DFT results

m-ZrO$_2$, Nb$_{\mathrm{Zr}}$–La$_{\mathrm{Zr}}$ complex, charge -1, spin 1/2, about C1 symmetry, nucleus: Nb with 7 O at 1.98 to 2.29 Å, part of the defect and with the most spin | r2SCAN on HSE06 geometries (remark: not checked against measurements) | nuclear quadrupole coupling constant for niobium-93: -106 MHz
baddeleyite-type HfO$_2$, Y$_{\mathrm{Hf}}$–Nb$_{\mathrm{Hf}}$ complex, charge -1, spin 1/2, about C1 symmetry, nucleus: Nb with 7 O at 2.00 to 2.26 Å, part of the defect and with the most spin | r2SCAN on HSE06 geometries (remark: not checked against measurements) | nuclear quadrupole coupling constant for niobium-93: -109 MHz